[transition-state theory on rev-vdW-DF2//r²SCAN+rVV10] amorphous HfO2 with 6.7 OH/nm², tetrakis(tert-butoxo)hafnium adsorbed on a full inhibitor layer of (dimethylamino)trimethylsilane (bound by SiMe3(NMe2) + H* → SiC3H9* + C2H7N; 2.5 per nm²), surface cell area 1.19 nm², p = 10 Pa (remark: not checked against measurements; crowded by its periodic images; one patch of a glass that a learned potential made; with estimated vibrations): log10(equilibrium coverage) of the molecularly adsorbed species at 250 °C, as a fraction of sites and with reactions neglected = -9.9
[transition-state theory on optB88-vdW//r²SCAN+rVV10] amorphous Al2O3 with 7.2 OH/nm², pyridine adsorbed, surface cell area 1.11 nm², p = 10 Pa (remark: not checked against measurements; includes a surface proton's move; one patch of a glass that a learned potential made; the slab has a lower form): log10(equilibrium coverage) of the molecularly adsorbed species at 250 °C, as a fraction of sites and with reactions neglected = -0.2
[transition-state theory on HSE06-D3(BJ)//r²SCAN+rVV10] amorphous Si3N4 with 4.3 NH2 and 4.3 NH per nm², tricarbonyl(trimethylenemethane)ruthenium adsorbed on a full inhibitor layer of dichlorodimethylsilane (bound by SiMe2Cl2 + H* → SiC2H6Cl* + HCl; 2.6 per nm²), 1.16 nm² cell, gas at 10 Pa (remark: not checked against measurements; one patch of a glass that a learned potential made; the slab has a lower form; with estimated vibrations): log10(equilibrium coverage) of the molecularly adsorbed species at 250 °C, as a fraction of sites and with reactions neglected = -8.9
[transition-state theory on optB88-vdW//r²SCAN+rVV10] Cu(111) (clean surface), MoCl5 adsorbed, surface cell area 0.88 nm², p = 10 Pa (remark: not checked against measurements): log10(equilibrium coverage) of the molecularly adsorbed species at 250 °C, as a fraction of sites and with reactions neglected = 0.0
[transition-state theory on optB88-vdW//r²SCAN+rVV10] methylated a-SiO2 representing SiOCH, with surface densities of 2.8 nm⁻² for Si-CH3 and 1.4 nm⁻² for OH, MoOF4 adsorbed, surface cell area 1.45 nm², p = 10 Pa (remark: not checked against measurements; one patch of a glass that a learned potential made; the slab may have a lower form): log10(equilibrium coverage) of the molecularly adsorbed species at 250 °C, as a fraction of sites and with reactions neglected = -5.4
[transition-state theory on optB88-vdW//r²SCAN+rVV10] W(110) (clean surface), Si2Cl6 adsorbed, surface cell area 1.13 nm², p = 10 Pa (remark: not checked against measurements; a lower, reacted state exists): log10(equilibrium coverage) of the molecularly adsorbed species at 250 °C, as a fraction of sites and with reactions neglected = -7.3
[transition-state theory on r²SCAN+rVV10] Mo(110) (clean surface), bis(cyclopentadienyl)dihydridomolybdenum adsorbed on a full inhibitor layer of acetylacetone (enol) (bound by Hacac → C5H7O2* + ½ H2; 3.3 per nm²), less one molecule per cell,, surface cell area 1.54 nm², p = 10 Pa (remark: not checked against measurements; with estimated vibrations): log10(equilibrium coverage) of the molecularly adsorbed species at 250 °C, as a fraction of sites and with reactions neglected = -6.0
[transition-state theory on r²SCAN+rVV10] Ru(0001) (clean surface), TiCl4 adsorbed on a full inhibitor layer of acetic acid (bound by AcOH → C2H3O2* + ½ H2; 7.6 per nm²), less one molecule per cell,, surface cell area 1.57 nm², p = 10 Pa (remark: not checked against measurements; with estimated vibrations): log10(equilibrium coverage) of the molecularly adsorbed species at 250 °C, as a fraction of sites and with reactions neglected = -6.5